| Compound | System | Functional | d_min(Au–Se), q = +1 [Å] | d_min(Au–Se), q = 0 [Å] |
|---|---|---|---|---|
| 2H-MoSe2 | gold in an interstitial position (Au(i)) | r2SCAN+rVV10 | 2.32 | 2.63 |